Compound, Space group, Case, Theory, Remark, Result
Ba2SrRuS6, R-3, -, SCAN+rVV10, not the ground state, magnetic moment 0.4 Bohr magnetons per atom
RuYCsH6, F-43m, -, N12, -, mean atomic volume 12 Å³ per atom
HgCd2S2Te, I-4m2, -, PBEsol, -, mean atomic volume 28 Å³ per atom
Cd3MgS4, P3m1, "ε_[0001] = +1.5%, uniaxial", PBEsol+D3(BJ), -, mean atomic volume 24 Å³ per atom